bare (110) face of molybdenum, reaction [C5H14NSi]* + GaCl3 → Cl* + [C5H14NSi]GaCl2* at a full inhibitor layer of (dimethylamino)trimethylsilane (bound by SiMe3(NMe2) → SiC5H14N* + ½ H2; 2.0 per nm²), 1.54 nm² cell, gas at 10 Pa | transition-state theory on rev-vdW-DF2//r2SCAN+rVV10 (remark: not checked against measurements; an upper limit; with estimated vibrations) | log10 of the reactive sticking probability at 250 °C: 0.0